Computed values

baddeleyite-type hafnium(IV) oxide, Hf self-interstitial (Hf_i), charge +1, spin 1/2, about C1 symmetry, nucleus: O with 4 Hf at 2.12 to 2.23 Å, 4.66 Å from the atom with the most spin
functional: r2SCAN on HSE06 geometries
quadrupole coupling eQVzz/h of ¹⁷O: -0.59 MHz
net spin on the atom (in its Voronoi cell): 0.014 electrons